SnTeO4 (Cmmm, no. 65); r2SCAN meta-GGA; CBM effective mass 0.43 m₀
Cs2NaSbCl6 double perovskite (Fm-3m); GGA-PBEsol; CBM effective mass 0.55 m₀
Ga5Al3N8 (Cm), -2.4% biaxial strain in the (001) plane; DFT-LDA; CBM effective mass 0.24 m₀
HfZrS4, two-dimensional structure, biaxially strained in plane by +1%; GGA-PBEsol (remark: doubtful); CBM effective mass 0.48 m₀
Al8As7Sb (Pm, no. 6), uniaxial strain ∥ [010]: +2.4%, transverse dimensions constant; GGA-PBEsol; CBM effective mass 0.15 m₀
HfZrSnS6 (P3m1, no. 156); DFT-LDA; CBM effective mass 0.48 m₀
HfGe2TiO8 (Pmm2, no. 25); optB88-vdW; CBM effective mass 0.39 m₀
hexagonal InGaO3 (P63/mmc, no. 194), uniaxial strain ∥ [0001]: +3%, transverse dimensions constant; GGA-PBE; CBM effective mass 0.15 m₀